First-principles data

Calculations on tetragonal Mo5B3(213) (space group I4/mcm, No. 140) with r²SCAN yield a surface formation energy of 3.01 J/m^2. Calculations on tetragonal PrNi2Sn2(001) (space group I4/mmm, No. 139) (NSP calculation) with r2SCAN+rVV10 yield a surface formation energy of 1.29 J/m^2. Calculations on the (11-1) surface of BaSr2Sn3O9 (space group C2) with r2SCAN+rVV10 yield a surface formation energy of 1.54 J/m^2. Calculations on the (111) surface of AuSe4S2Br2 (space group P-1) with r2SCAN+rVV10 yield a surface formation energy of 0.20 J/m^2. Calculations on the (110) surface of MgZn2O3 (space group Cmc21) with r²SCAN yield a surface formation energy of 1.27 J/m^2. Calculations on hexagonal ThMnCo4(21-31) (space group P-6m2, No. 187) with r²SCAN yield a surface formation energy of 1.95 J/m^2. Calculations on monoclinic Rh2Pt7(11-3) (space group C2/m, No. 12) with r2SCAN+rVV10 yield a surface formation energy of 2.17 J/m^2. Calculations on the (10-1) surface of GaP3O9 (space group Cc) with r²SCAN yield a surface formation energy of 0.96 J/m^2. With r²SCAN, we obtain for monoclinic Y2MnFeO6(10-1) (space group P21/c, No. 14) a surface formation energy of 1.29 J/m^2. With r²SCAN, we obtain for hexagonal Ta6Ga5(10-12) (space group P63/mmc, No. 194) a surface formation energy of 2.28 J/m^2. With r2SCAN+rVV10, we obtain for the (20-21) surface of Nb3AlC2 (space group P63/mmc) a surface formation energy of 2.61 J/m^2. With r²SCAN, we obtain for the (0001) surface of CsScW2O8 (space group P-3m1) (remark: may be polar) a surface formation energy of 0.75 J/m^2. With r2SCAN+rVV10, we obtain for monoclinic Ag2HgSnSe3S(110) (space group Cm, No. 8) a surface formation energy of 0.39 J/m^2. Calculations on the (21-2) surface of Gd2Mo4O15 (space group P-1) with r²SCAN yield a surface formation energy of 0.54 J/m^2. With r²SCAN, we obtain for the (21-1) surface of Ca2UO5 (space group P21/c) a surface formation energy of 0.73 J/m^2. With r2SCAN+U, we obtain for rhombohedral CuNbO3(10-11) (space group R3c, No. 161) (remark: may be polar) a surface formation energy of 1.19 J/m^2. With r²SCAN, we obtain for Ruddlesden-Popper Sr3Fe2O6(101) a surface formation energy of 0.91 J/m^2. With r²SCAN, we obtain for the (10-10) facet of hexagonal dinickel phosphide (Ni2P) (space group P-62m, No. 189) (NSP calculation) a surface formation energy of 1.31 J/m^2. Calculations on trigonal CaSiTeO6(10-11) (space group P312, No. 149) with r²SCAN (remark: may be polar) yield a surface formation energy of 1.21 J/m^2. Calculations on rhombohedral La2ZnMnO6(11-23) (space group R-3, No. 148) with r²SCAN yield a surface formation energy of 1.40 J/m^2. With r²SCAN, we obtain for monoclinic Cd2(SO4)(OH)2(110) (space group C2/c, No. 15) a surface formation energy of 0.48 J/m^2. Calculations on monoclinic Hf3SnO8(111) (space group P2, No. 3) with r²SCAN yield a surface formation energy of 1.46 J/m^2. Calculations on monoclinic Sc2Ti3Ge4(30-2) (space group P21/c, No. 14) with r²SCAN yield a surface formation energy of 1.68 J/m^2. With r2SCAN+rVV10, we obtain for trigonal CaSb4Te7(10-12) (space group P-3m1, No. 164) a surface formation energy of 0.46 J/m^2. Calculations on the (110) surface of B20 CoSi (space group P213) (no spin) with r²SCAN yield a surface formation energy of 2.17 J/m^2. With GGA-PBEsol, we obtain for hexagonal Zr2CAs(10-11) (space group P63/mmc, No. 194) a surface formation energy of 1.85 J/m^2. Calculations on orthorhombic Y2Se(131) (space group Cmcm, No. 63) with r²SCAN yield a surface formation energy of 0.94 J/m^2. Calculations on hexagonal Sc6MnBi2(11-21) (space group P-62m, No. 189) (NSP calculation) with GGA-PBEsol yield a surface formation energy of 1.26 J/m^2. With r2SCAN+rVV10, we obtain for the (001) surface of stannite CuZn2GaSe4 (space group I-42m) a surface formation energy of 0.71 J/m^2. Calculations on the (100) surface of spinel CdAl2S4 (space group Fd-3m) with r²SCAN yield a surface formation energy of 0.66 J/m^2. Calculations on tetragonal Ga2SiTe(102) (space group I-42d, No. 122) with r²SCAN yield a surface formation energy of 0.72 J/m^2. With r2SCAN+U, we obtain for the (0001) facet of pyrophanite (manganese metatitanate) a surface formation energy of 0.92 J/m^2.